Calculated properties

isolated neutral K–Mn diatomic system, lowest electronic state found, unrestricted calculation
functional: scalar-relativistic CCSD(T)
remark: unlike r2SCAN's
N_α − N_β at R = 1.2 Å: 2
N_α − N_β at R = 1.3 Å: 2
N_α − N_β at R = 1.4 Å: 2
N_α − N_β at R = 2.4 Å: 6
N_α − N_β at R = 2.6 Å: 6
N_α − N_β at R = 2.8 Å: 6

InGaZnO4 (R3m) with Nb on 25% of the Zn sites (3.1×10²¹ cm⁻³), crystal with Ga and Zn in separate layers, periodic array of neutral dopants, at the undoped r2SCAN lattice, no spin-orbit coupling
functional: LAK on r2SCAN geometries
remark: not checked against measurements
electron Fermi energy (E_F − E_c) with the donors replaced by host atoms and their electrons compensated by jellium: 1.961 eV

titanium tin carbide MAX phase
functional: RPBE
remark: not checked against measurements
λ_ep: 0.256
transport electron-phonon coupling constant λ_tr along a: 0.288
transport electron-phonon coupling strength λ_tr for current along c: 0.288
ω_ln (log-averaged phonon frequency): 27.3 meV

wurtzite AlN with Mg on 16.7% of the cation sites and Hf on 16.7% of the cation sites, (0001) film at +1% biaxial strain, one quasi-random Al32Mg8Hf8N48 cell, single domain
functional: LDA
remark: not checked against measurements
elastic constant C11: 298 GPa
elastic constant C12: 138 GPa
elastic constant C13: 127 GPa
elastic constant C33: 188 GPa
elastic constant C44: 103 GPa

gaseous IrCp(CO)(PMe3)⁺, doublet, cation of: carbonyl(cyclopentadienyl)(trimethylphosphine)iridium
functional: ωB97X-D3(BJ)
Hirshfeld ρ_s(CO ligand): 0.10
trimethylphosphine ligand spin population (Hirshfeld analysis): 0.07

monoclinic HfO2 in P21/c, Ca on Hf's site, net spin 0 μB at charge 0 and 1 μB at charge -1, in a metastable form at charge -1
functional: HISS
remark: one charge is never the lowest (negative U); this method missed its lab check
ε(-1/0) − E_v: 2.13 eV
E_c − ε(-1/0): 4.45 eV

isolated neutral Fe–Rh diatomic system, energy: CM frame, scattering: classical, potential: repulsive part, state: lowest found
functional: scalar-relativistic PBE0
remark: not checked against measurements
diffusion cross section at 100 eV: 3.68 Å²
diffusion cross section at 300 eV: 2.39 Å²
diffusion cross section at 1000 eV: 1.37 Å²
diffusion cross section at 3000 eV: 0.737 Å²

In-Ga-Zn oxide (amorphous, 4:1:1 metal atomic ratio), O atom (neighbours Ga at 1.96 Å (which has 4 O), Zn at 2.01 Å (4 O), In at 2.05 Å (4 O); 1.81 Å from the defect) at an O vacancy (charge +2; the missing O was bonded to 3 In and 1 Ga; nearest metals Ga at 1.6 Å, In at 2.1 Å, In at 2.5 Å, In at 2.8 Å and In at 3.3 Å), smeared by 1 eV, energy axis anchored to the peak position measured for ZnO
functional: r2SCAN with a full core hole
remark: such values missed their lab check; a learned potential made the glass
photon energy at which the O K-edge absorption cross section first reaches 0.25 Mb: 531.18 eV
centroid energy of the O K-edge absorption spectrum between 528 and 548 eV: 538.58 eV
energy of the 1st of 4 peaks in the oxygen K-edge X-ray absorption spectrum: 533.9 eV
O K-edge XAS peak position (peak 2 of 4): 538.6 eV
oxygen K-edge NEXAFS peak position (3rd peak out of 4): 542.4 eV
position of the 4th of 4 absorption peaks at the O K edge: 546.2 eV

gaseous Ga(NCO)3⁺, doublet, cation of: tris(isocyanato)gallium
functional: ωB97X-D3(BJ)
minimum Ga–N distance between central atom and ligand: 1.761 Å
longest Ga(center)–N(ligand) distance: 2.004 Å
min ∠N-Ga-N: 102 deg
largest ∠N–Ga–N: 155 deg

gas-phase dissociative electron attachment e⁻ + AlMe2(OAc) → AlMe2 + OAc⁻
functional: ωB97M-V//ωB97X-D3(BJ)
remark: not checked against measurements
0 K thermochemical threshold energy: 2.93 eV

scandium-doped wurtzite GaN (8.33% of cation sites), fully relaxed, single Ga₄₄Sc₄N₄₈ SQS
functional: LDA
remark: not checked against measurements
√(C_33^D/ρ): 7.81 km s⁻¹

extra Cd atom in organosilicate glass (SiCOH) with CH₂ as a quarter of its bridges, charge state +2, ground-state site in each structural model, averaged over models
functional: r²SCAN
remark: this method missed its lab check; the glass is a bond-switching model
nearest-neighbor distance of Cd: 2.29 Å